First-principles data

W2Co in I4/mcm; HSE06; computed band gap 0.0 eV
monoclinic Zr₂AlSi₂ in C2/c, (010) face, 5.2 Å thick; PBEsol; computed band gap 0.0 eV